DFT results

Task: estimate the HSE06+D3 result for CSe in Pnma, orthorhombic (remark: doubtful).
Answer: electron effective mass m* 1.45 m0

Task: estimate the r2SCAN+D3(BJ) result for oxammite (C2H10N2O5).
Answer: electron effective mass m* 1.79 m0

Task: estimate the r2SCAN+D3(BJ) result for C12H16CdN2O8 in C2/m, monoclinic (P = 1.5 GPa).
Answer: electron effective mass m* 1.92 m0

Task: estimate the rVV10 result for C12H8AuN5O3 in C2, monoclinic.
Answer: electron effective mass m* 3.93 m0

Task: estimate the rev-vdW-DF2 result for Pb4Bi4Se5Te5 in Pm, monoclinic.
Answer: electron effective mass m* 0.15 m0

Task: estimate the DFT (LDA) result for SnZn2F6 in P-62m, hexagonal.
Answer: electron effective mass m* 0.48 m0

Task: estimate the DFT-r2SCAN result for BaGa2B2O7 in R32.
Answer: electron effective mass m* 0.56 m0

Q: What does DFT-r2SCAN give for HgCd3S2Se2 in R3m, rhombohedral?
A: The electron effective mass m* is 0.07 m0.

Q: What does DFT-r2SCAN give for LuInCr2O8 in P-3m1?
A: The electron effective mass m* is 1.30 m0.

Q: What does DFT-PBEsol give for Mg2AlBiO6 in R3 (-0.8% biaxial strain in the (0001) plane)?
A: The electron effective mass m* is 0.38 m0.

Task: estimate the vdW-DF-cx result for Y4S3O4 in Amm2, orthorhombic (P = 1.5 GPa).
Answer: electron effective mass m* 0.37 m0

Task: estimate the DFT-r2SCAN result for Sr2HfSe4 in P21/m (on the lattice of Ba2HfSe4).
Answer: electron effective mass m* 0.74 m0

Q: What does LAK give for BaNiTe2O8 in R-3, rhombohedral?
A: The electron effective mass m* is 0.45 m0.

Task: estimate the AK13 result for InScAl2N4 in P3m1, trigonal.
Answer: electron effective mass m* 0.43 m0

Task: estimate the DFT-HSE06 result for RbMg4Sb3 in P4/mmm, tetragonal (+1% [001] uniaxial strain, lateral dimensions fixed).
Answer: electron effective mass m* 0.36 m0

Q: What does rVV10 give for C10H24P2O4 in C2/m, monoclinic (uniaxial strain ε = -2% along [001])?
A: The electron effective mass m* is 2.33 m0.